Calculated properties

1. α-cristobalite SiO2(101) with a single-silanol density of 4.9 nm⁻², band of the C-H stretch of CH2 bonded to C and N (the higher in wavenumber of 2 such; one mode per cell) at the reacting site before the step O-Hf(NEtMe)(OH)2* + H2O → O-Hf(OH)3* + HNEtMe (earlier: Hf(NEtMe)4 binds at O-H and loses NEtMe as HNEtMe, then H2O replaces the grafted group's NEtMe with OH, releasing HNEtMe (twice)), 1.6 nm² supercell: r²SCAN+rVV10 (remark: such values missed their lab check in r2SCAN+rVV10) harmonic frequency 3047 cm^-1, Morse-corrected vibrational frequency 2916 cm^-1, ν̃_harm with H replaced by ²H 2254 cm^-1
2. gaseous NbO(OH)2, name: dihydroxooxoniobium: binary-encounter-Bethe (BEB) theory on G0W0 levels//ωB97X-D3(BJ) (remark: not checked against measurements) σ_ion (total, electron impact, 8 eV) 0.00511 Å², σ_ion (total, electron impact, 10 eV) 0.218 Å², σ_ion (total, electron impact, 12 eV) 0.433 Å², σ_ion (total, electron impact, 15 eV) 1.65 Å², σ_ion (total, electron impact, 20 eV) 3.81 Å², σ_ion (total, electron impact, 30 eV) 6.81 Å²
3. reaction MoCp2Cl2* → Mo(cyclo[CCHCHCHCH])CpCl2* + H* on Mo(110) precovered with 3.4 C2H5 per nm², 1.75 nm² surface supercell: harmonic transition-state theory on RPBE//rev-vdW-DF2 (remark: an adsorbed state may be short-lived; it may split as it lands; may be too fast, as any rise to the separated fragments isn't counted; further bonds break past the saddle) log10 of the forward rate coefficient in s⁻¹ at 200 °C 8.7, log10 of the forward rate coefficient in s⁻¹ at 300 °C 9.3, log10 of the forward rate coefficient in s⁻¹ at 400 °C 9.8
4. hydroxylated wurtzite ZnO(0001), with 5.6 bridging OH per nm², surface O atom (bonded to H and Zn, and to B of the adsorbate; donating an H bond to O; 0.6 Å above the adsorbate-free surface's top heavy atom) beside reacted B2H6 (rearranged), coverage 0.92 per nm²: r²SCAN ΔSCF on r²SCAN+rVV10 geometries (remark: its lab check passed, but had no case like this; the slab has an unscreened polarization field; the slab's own field lowers the top's lines by roughly 0.2 eV against the substrate's; other products may be lower) O 1s binding energy (referenced to the vacuum level of the adsorbate-free surface, calibrated to one measured line) 534.75 eV, O 1s relative binding energy (substrate line set to zero) 1.48 eV, O 1s initial-state shift vs. the substrate line 0.19 eV
5. W on the Si sublattice at the Σ5 (310)[001] symmetric tilt GB of CoSi2 with the fluorite structure, area per solute atom of 0.89 nm²: PBEsol (remark: not checked against measurements; the solute relaxes over 1 Å off that site) E_seg at the most stable segregation site, relative to a substitutional site in bulk CoSi2 (negative if bound) -0.57 eV
6. bilayer of MoSiGeN4 (N-Si-N-Mo-N-Ge-N from the bottom) on WSi2N4 in AbBcBbA CbBaBbC stacking, anion positions in capital letters, lowest plane first, strained to remove the lattice mismatch: rev-vdW-DF2 (remark: not checked against measurements) relative energy with respect to AbBcBbA BaAcAaB stacking 43.04 meV per unit cell, vertical distance between the nearest atomic planes of adjacent layers 3.128 Å, electrostatic potential of the top vacuum region relative to the bottom one -570.2 mV, interlayer shear mode frequency in the rigid-layer approximation 7.8 cm^-1, rigid-layer LBM frequency 26.5 cm^-1
7. wurtzite CdS (P63mc) with I on 1.39% of the S sites (2.8×10²⁰ cm⁻³), periodic array of neutral dopants, at the undoped r2SCAN+rVV10 lattice: r2SCAN (remark: the same calculation in HSE06 missed its lab check) relative SOC correction to m_opt for the undoped host with rigid bands at the same electron concentration n 0.0 %
8. diamond cubic elemental silicon, Sb_Si, defect charge of +1: PBEsol (partly with r²SCAN force constants) + T-matrix (remark: not checked against measurements) first (lowest) phonon-scattering resonance frequency, from phase shifts, whether sharp or broad 2.5 THz
9. diamond-cubic germanium (Fd-3m), Cu_Ge, at the measured lattice, charge -1, spin 1, about C3v symmetry, nucleus: Ge with 4 Ge at 2.45 to 2.46 Å, 3.96 Å from the atom with the most spin, mean of 6 alike: HSE06 (remark: the ground state is unsure; probably depends on the cell's size; sensitive to the k-mesh; rough, as it's sensitive to the k-mesh; the isotropic part lacks core polarization) smallest-magnitude principal value of the ⁷³Ge hyperfine tensor -1.95 MHz, germanium-73 hyperfine tensor eigenvalue with the middle absolute value -2.24 MHz, principal ⁷³Ge HFCC of greatest magnitude -5.83 MHz
10. Hf(CH3O)I3···CH3OH precursor complex on the gas-phase protolysis pathway to Hf(CH3O)2I2 + HI, spin singlet: r²SCAN-D4//ωB97X-D3(BJ) (remark: not checked against measurements) enthalpy at 298 K with respect to the infinitely separated reactants -80.3 kJ/mol
11. the reaction SiHCl3* → SiHCl2* + Cl* on Co/Si-terminated CoSi(100) precovered with 1.9 (Cp) per nm², 1.56 nm² cell: optB88-vdW//rev-vdW-DF2 (remark: the same calculation in rev-vdW-DF2 missed its lab check on clean surfaces' barriers; DFT didn't follow the whole path) barrier height from the adsorbed reactant to the transition state 0.33 eV, reverse barrier height, E_b,rev, from products at infinite separation on the surface 1.52 eV
12. Pbcn ZrO2 (011) slab in vacuum (8 cation layers), H2O adsorbed on both surfaces at 3 per 38 Å² each, indexed to lattice parameters 5.0, 5.6 and 5.2 Å: r²SCAN+rVV10 (remark: not checked against measurements; the Pbcn crystal isn't quite a minimum; the bare film is only metastable; sensitive to the arrangement of H) ionization energy shift with respect to the bare film (referenced to the bulk band edge, average of both faces) 0.24 eV
13. monoclinic hafnium(IV) oxide, Nb_Hf-Zr_Hf, charge 0, spin 1/2, about C1 symmetry, nucleus: Zr with 7 O at 2.04 to 2.27 Å, part of the defect, 3.92 Å from the atom with the most spin: HSE06 (remark: hardly checked against measurements for such a metal; the isotropic part is numerically unsure by about 3 MHz; the isotropic part lacks core polarization) isotropic hyperfine parameter a for zirconium-91 -1.07 MHz
14. HfSiO4 (hafnium(IV) silicate) (I41/amd), Sb_Hf, charge -2, spin 1/2, about D2d symmetry, nucleus: Sb with 4 O at 2.25 Å, part of the defect and with the most spin: r²SCAN on HSE06 geometries (remark: this charge is never the stable one) C_Q(¹²¹Sb) 1017 MHz, integrated spin magnetization in the atom's Voronoi volume 0.453 electrons
15. IrO2 (P42/mnm), Li migration by the vacancy mechanism, on Ir's site, paired with a vacancy of Ir, rich limits set by the pure elements or spontaneous vacancies, ignoring other compounds: RPBE on r²SCAN geometries (remark: the same calculation in r2SCAN missed its lab check; a structure wasn't relaxed in its final electronic state; diffusion in real samples may be far faster) Ir-rich activation energy for diffusion via equilibrium vacancies 5.94 eV, O-rich activation energy for diffusion via equilibrium vacancies 4.11 eV
16. GaN(0001) with a mixed termination of 75% Ga–OH and 25% Ga–H2O, etch step *Ga + *OH + HBr(g) → *Ga-Br + H2O(g) (HBr turning OH into H2O), surface unit cell of 1.05 nm²: RPBE//r²SCAN+rVV10 (remark: not checked against measurements; the polar slab has an unscreened field; the surface is metastable, as it has a lower form) energy of the separated products relative to the separated reactants, at the most favourable site found -0.44 eV
17. ferroelectric orthorhombic HfO2 (space group Pca21) with 1.56% of the anion sites occupied by S, σ = 0, Hf32O63S cell, lowest unconstrained +P → −P path found for 32 f.u.: HSE06 on r²SCAN+rVV10 geometries (remark: not checked against measurements) ferroelectric switching barrier 52.1 meV per formula unit
18. O vacancy in the interfacial region between Al2O3 and the As-terminated GaAs(001) substrate, 5.9 Å into the amorphous Al2O3 from interface 1, the upper As-terminated (001) face of GaAs against Al2O3, total charge +1, reaction: H in the O vacancy → the vacancy + H on a nearby anion: r²SCAN + transition-state theory with a kT/h prefactor (remark: one path at one site in one model; may include a change elsewhere in the stack; not checked against measurements) log10 of the ZPE-corrected forward rate constant in s⁻¹ at 125 °C -20.2, log10 of the ZPE-corrected forward rate constant in s⁻¹ at 400 °C -6.5
19. amorphous indium gallium zinc oxide with an atomic ratio of In:Ga:Zn = 1:4:1, O atom (bonded to 1 In and 2 Ga; 3.25 Å from the defect) at an O vacancy (charge +2; the missing O was bonded to 2 In and 1 Ga; nearest metals In at 2.3 Å, Ga at 2.7 Å, In at 2.8 Å, Ga at 3.1 Å and Ga at 3.3 Å): HSE06 on r²SCAN geometries (remark: such values missed their lab check; a learned potential made the glass) ¹⁷O C_Q 5.39 MHz
20. Cu substituting for In near the a-HfO2/a-In2O3 interface, in the amorphous In2O3, 3.2 Å away from interface 1: TASK (remark: one site in one model; the glass itself may hold the carrier; includes a wider rearrangement of the stack; involves a charge at which the stack's own anions bond to each other) (+3/+2) charge transition level above the VBM of amorphous In2O3 0.03 eV, (+2/+1) charge transition level above the VBM of amorphous In2O3 1.44 eV, (+2/0) charge transition level above the VBM of amorphous In2O3 0.46 eV, (+1/-1) charge transition level above the VBM of amorphous In2O3 0.43 eV
21. Sr/Si co-substituted AlN in the layered hexagonal phase, kept flat, with cation-site fractions of 12.5% and 12.5%, respectively, zero stress, one Al36Sr6Si6N48 special quasirandom structure (SQS): r²SCAN+rVV10 mean atomic charge of Al from Bader analysis 2.50 e, mean atomic charge of Si from Bader analysis 3.09 e, mean atomic charge of Sr from Bader analysis 1.38 e, mean atomic charge of N from Bader analysis -2.44 e
22. InP(110) surface carrying 24.5 adsorbed oxygen atoms per nm², with no adsorbates beforehand, surface unit cell of 1.47 nm²: r²SCAN+rVV10 (remark: a rebuilt layer, which a real surface needn't reach; from a provisional projection) mean ICOHP of the intact In–P back bonds before modification, for surface In bonded to 1 O of the added atoms -4.36 eV, ⟨ICOHP⟩ of intact In–P backbonds, after modification, surface In with 1 added O -4.53 eV
23. beta-gallium sesquioxide (C2/m), Hf_Ga-Li_Ga, charge +1, spin 1, on the Ga site with 4 O at a mean 1.84 Å and the Ga site with 6 O at a mean 2.00 Å, about C1 symmetry, nucleus: Hf with 6 O at 2.02 to 2.15 Å, part of the defect, 4.85 Å from the atom with the most spin: PBEsol on HSE06 geometries (remark: the isotropic part lacks core polarization) ¹⁷⁷Hf isotropic hyperfine parameter a_iso -0.22 MHz, ¹⁷⁷Hf anisotropic hyperfine parameter b (A∥ = a + 2b) 0.04 MHz
24. silicon substituting for nickel at the Σ7 (321)[-111] symmetric tilt grain boundary in CsCl-type NiAl, Ni substitutional site, 0.6 Å off the boundary plane, 1 solute/0.92 nm²: r2SCAN (remark: not checked against measurements) E_seg relative to a substitutional site in bulk NiAl (negative if bound) -0.50 eV